Calculated properties

Crystal; Space group; System; Theory; Remark; Result
the reaction Si2Cl6* → 2 SiCl3* on Si-terminated TaSi2(10-12) precovered with 2.6 N(CH3)2 per nm²; -; 1.53 nm² cell; harmonic transition-state theory on r2SCAN+rVV10//rev-vdW-DF2; "the same calculation in rev-vdW-DF2 missed its lab check on clean surfaces' barriers; a lower path, on which other bonds change too, may exist; only an estimate, as no saddle converged; may be too fast, as any rise to the separated fragments isn't counted"; "log10 of the forward rate constant in s⁻¹ (200 °C) -4.4; log10 of the forward rate constant in s⁻¹ (300 °C) -1.3; log10 of the forward rate constant in s⁻¹ (400 °C) 0.8; log10 of the reaction probability per collision from the gas (300 °C, if the layer doesn't block it) -12.6"
Ge(111):H with one H per top Ge; -; etch step (*Ge)GeBr3 + H(g) → *Ge• + GeHBr3(g) (H• breaking the last Ge-Ge back bond), 1.25 nm² supercell; r2SCAN+rVV10; -; zero-point correction to the reaction energy (from the separated reactants to the separated products) 0.20 eV
clean (0001) face of α-phase Al2O3; -; "band of the rock of CH3 bonded to Si (the lower in wavenumber of 2 such; one mode per cell) at the reacting site after the step SiMe2(NMe2)2 → SiMe2(NMe2)* + NMe2*, 1.4 nm² surface cell"; PBEsol; "not checked against measurements; other bonds also changed, which the equation doesn't show; the product may have lower forms; rough, from few k-points"; infrared intensity (per cell, summed over both in-plane directions) 15 km/mol
Ta5N6 (tantalum nitride); P6_3/mcm; Os_i diffusion; PBEsol on r2SCAN geometries; "not checked against measurements; may be a little too low, as the path may rely on the cell's periodic images"; "migration barrier (within the (001) plane) 3.37 eV; upper bound on the migration barrier (in all three dimensions) 5.05 eV; solution energy at the highest saddle (against bulk Os) 8.74 eV"
monoclinic ZrO2; P2_1/c; Se at the O position, charge -1, spin 1/2, on the O site with 3 Zr at a mean 2.09 Å, about C1 symmetry, nucleus: O with 4 Zr at 2.14 to 2.28 Å, 2.14 Å from the atom with the most spin; DD-PBE0 on HSE06 geometries; -; "isotropic ¹⁷O hyperfine coupling a 1.71 MHz; axial ¹⁷O hyperfine coupling b (A∥ = a + 2b) -6.03 MHz; quadrupole coupling eQVzz/h of ¹⁷O -0.42 MHz; net spin on the atom (in its Voronoi cell) 0.067 electrons"
saddle point for the gas-phase GaH2F + H2 → GaH3 + HF protonolysis reaction; -; singlet-state reaction; ωB97X-D3(BJ); -; "H-F distance (forming bond) 1.17 Å; H-F Mayer bond order (forming bond) 0.41"
amorphous In-Ga-Zn oxide (In:Ga:Zn = 5:1:6); -; "In atom (bonded to 5 O; 3.20 Å from the defect) at interstitial H (charge -1; as a hydroxyl; nearest metals Zn at 2.3 Å, Zn at 2.4 Å, Zn at 2.5 Å, In at 2.5 Å and Zn at 2.8 Å)"; LAK on r2SCAN geometries; "such values missed their lab check, which had only other elements; a learned potential made the glass; it may ionize in a larger cell; metals trap two of the electrons, and in HSE06 such forms are almost never as stable as charge +1"; quadrupole coupling C_Q of ¹¹⁵In 204 MHz
zinc blende AlN with B on 4.17% of the cation sites and La on 4.17% of the cation sites; -; stress-free, one quasi-random Al44B2La2N48 cell; HSE06 on r2SCAN+rVV10 geometries; not checked against measurements; energy relative to the wurtzite phase 56.4 meV per formula unit